Calculations on a N interstitial defect in cubic diindium trioxide (charge +1, spin 1, about C1 symmetry, nucleus: In with 5 O at 2.07 to 2.22 Å and 1 N at 2.42 Å, 2.42 Å from the atom with the most spin) with r2SCAN on HSE06 geometries yield an indium-115 quadrupole coupling constant eQV_zz/h of 134 MHz and a net unpaired spin inside the atomic Voronoi polyhedron of 0.019 electrons.